Compound  Symmetry  System  Method  Remark  Defect formation energy [eV]
NbRhP  Pnma  neutral O interstitial, 24-atom cell, from the pure elements  optPBE-vdW  doubtful: it includes the strain energy of another functional's geometry  -0.17
monoclinic In5Ga2AsSb6  Cm  neutral Ga vacancy (V_Ga) (next to 1 As and 3 Sb), 42-site supercell, all Δμ = 0 relative to the elemental phases  r2SCAN meta-GGA  doubtful  2.84
orthorhombic Hf3Co4Ge2Si2  Immm  neutral Ge vacancy (V_Ge), 33-site supercell, all Δμ = 0 relative to the elemental phases  SOGGA  doubtful: it includes the strain energy of another functional's geometry  3.39
monoclinic Hf2Ta3Ge4  P21/c  neutral antisite Ta on the Ge sublattice (Ta_Ge) (next to 1 Ge, 3 Hf and 5 Ta), 36-site supercell, all Δμ = 0 relative to the elemental phases  DFT-LDA  doubtful: it includes the strain energy of another functional's geometry  3.16
orthorhombic KMgAgSe2  Cmme  neutral antisite K on the Ag sublattice (K_Ag), 30-site supercell, all Δμ = 0 relative to the elemental phases  PET-MAD-S 1.6 (machine-learned potential)  -  -1.29
Al4NPAs2  Pmm2  neutral As vacancy, 32-atom cell, from the pure elements  MACE-MPA-0 (machine-learned potential)  -  1.89
triclinic PbSn2S3  P-1  neutral antisite Sn on the Pb sublattice (Sn_Pb), 36-site supercell, all Δμ = 0 relative to the elemental phases  r2SCAN meta-GGA  -  0.23
MoN  Pm-3m  neutral C interstitial, 24-atom cell, Mo-rich  r2SCAN+SOC  -  0.14